amorphous W60N15O25, melt-quenched by LDA on PBEsol geometries (remark: its elements have begun to separate, so it may depend on the cell's size; a learned potential made the glass) -> total DOS per atom at the Fermi energy 0.44 states/(eV atom)
the gas-phase dissociative electron attachment e⁻ + ReO3(OH) → ReO2(OH)⁻ + O by r²SCAN-D4//ωB97X-D3(BJ) (remark: not checked against measurements) -> thermochemical threshold Eth(0 K) 4.60 eV
Si–N bond cleavage in SiF3-NH2 (silicon nitride cluster model) via acid hydrolysis with aqueous H3O⁺, 3 further explicit waters, etchant at 1 mol/L, associative path by ωB97M-V/SMD//B3LYP-D4 (remark: this method missed its lab check; probably too high, as the hydronium must stay beside the bond) -> electronic energy ΔE of the prereaction complex referenced to the free reactants -25.4 kJ/mol, electronic energy of the first transition state (Si–O bond formation with hydrogen transfer) with respect to the isolated reactants -16.8 kJ/mol, relative electronic energy of the first intermediate (adduct, separated reactants = 0) -36.6 kJ/mol, electronic energy of the hydrogen-transfer transition state (TS2) referenced to the infinitely separated reactants -33.1 kJ/mol, electronic energy of the second intermediate (adduct) relative to the isolated reactants -81.5 kJ/mol, electronic energy of the third intermediate (an adduct) with respect to the isolated reactants -102.0 kJ/mol
elementary step SiHN(CH3)2* → SiN(CH3)2* + H* at the Ni/Si-terminated (111) surface of NiSi by rev-vdW-DF2 (remark: this method missed its lab check) -> barrier height from the adsorbed reactant to the transition state 0.65 eV
amorphous oxide with a metal composition of In:Ga:Zn = 1:3:2, Ga atom (with a share of the trapped electrons; neighbours O at 1.85, 1.88 and 1.98 Å; nearest metal Ga at 2.40 Å; 5.26 Å from the defect) at interstitial H (charge -1; as a hydroxyl; nearest metals Zn at 2.6 Å, In at 2.6 Å, In at 2.7 Å, Ga at 3.0 Å and Ga at 3.1 Å) by LAK on r²SCAN geometries (remark: such values missed their lab check; a learned potential made the glass; metals trap two of the electrons, and in HSE06 such forms are almost never as stable as charge +1) -> ⁷¹Ga NMR quadrupolar coupling parameter C_Q -24.8 MHz, EFG asymmetry parameter η 0.74
amorphous oxide with a metal composition of In:Ga:Zn = 5:1:6, In atom (bonded to 6 O; 3.72 Å from the defect) at an O vacancy (charge 0; the missing O was bonded to 1 In, 1 Ga and 1 Zn; nearest metals Ga at 1.5 Å, Zn at 1.7 Å, In at 2.4 Å, Zn at 3.2 Å and In at 3.7 Å) by LAK on r²SCAN geometries (remark: such values missed their lab check, which had only other elements; a learned potential made the glass; the sign means little, as η is near 1) -> ¹¹⁵In quadrupolar coupling constant C_Q 203 MHz
gas-phase reaction SnF4 + H2O → SnF3(OH) + HF by PBE0-D3(BJ) -> imaginary frequency of the transition state (absolute value) 610 cm-1, transition-state O-H bond length (bond being broken) 1.247 Å, transition-state Sn-F bond length (bond being broken) 2.167 Å, interatomic distance between fluorine and hydrogen in the transition state, for the bond that forms 1.119 Å, interatomic distance between tin and oxygen in the transition state, for the bond that forms 2.038 Å
HfCp(NMe2)3 adsorbed on bare α-MoO3(010), coverage 0.77 per nm², intact by r²SCAN+rVV10 (remark: the gap nearly closes, so it's sensitive to the cell and method) -> q_ads (Bader, net) 0.97 e, E_vac(after adsorption) − E_vac(before adsorption) -2.21 eV, adsorbate spin magnetic moment from Hirshfeld partitioning (absolute value) 0.99 μB
cyclo[CH2CH2CH2CHCH]* on W(110) by detailed balance with unit sticking on rev-vdW-DF2 (remark: this method missed its lab check on binding energies) -> common logarithm of the desorption rate coefficient k_des in s⁻¹ at 200 °C -2.9, common logarithm of the desorption rate coefficient k_des in s⁻¹ at 300 °C 0.7, common logarithm of the desorption rate coefficient k_des in s⁻¹ at 400 °C 3.3
amorphous SiO2 with 4.1 OH per nm², reaction O-H* + MoO2Cl2 → O-MoO2Cl* + HCl at a full inhibitor layer of HCOOH (bound by HCOOH + OH* → CHO2* + H2O; 4.1 per nm²), less one molecule per cell,, 1.45 nm² cell, gas at 10 Pa by transition-state theory on r²SCAN+rVV10 (remark: not checked against measurements; one patch of a glass that a learned potential made; the slab has a lower form; with estimated vibrations) -> Arrhenius activation energy for reaction from the adsorbed state (400 °C) 1.22 eV, log10 of the prefactor of the reaction from the adsorbed state in s⁻¹ at 400 °C 13.2, log10 of the first-order rate constant for reaction of the adsorbed species, in s⁻¹, at 400 °C 4.1, log10(k_−1/s⁻¹) for the reverse step at 400 °C 9.7, Ea,des of the gaseous product at 400 °C (Arrhenius) 0.42 eV, base-10 logarithm of the Arrhenius A factor for release of the gaseous product from the surface, in s⁻¹, at 400 °C 15.7
initially clean Cu(111) with 6.1 Br atoms added per nm², recoil ejection of Br from the surface, kick along the outward normal to the Br atom, which has 3 Br-Cu bonds to the surface and is outermost, 0.66 nm² cell at 0 K, one trajectory after a recoil of 3.639 eV by r²SCAN molecular dynamics -> Br restoring force (t = 17.52 fs) 1.63 eV/Å, Br restoring force (t = 38.69 fs) 1.64 eV/Å, Br restoring force (t = 64.34 fs) 1.23 eV/Å, Br restoring force (t = 90.43 fs) 0.84 eV/Å, Br restoring force (t = 126.15 fs) 0.41 eV/Å
amorphous Al2O3 with 7.2 F per nm², C atom (bonded to 3 H and N; one of 6 alike) of intact adsorbed SiH(NMe2)3, coverage 0.90 per nm² by HSE06 ΔSCF on r²SCAN+rVV10 geometries (remark: not checked against measurements; one small patch, and a learned potential made the glass; the surface is metastable, as it has a lower form) -> C 1s core-electron binding energy shift (ΔCEBE) from C attached to 3 H and one N in gaseous (Me2N)3SiH 0.91 eV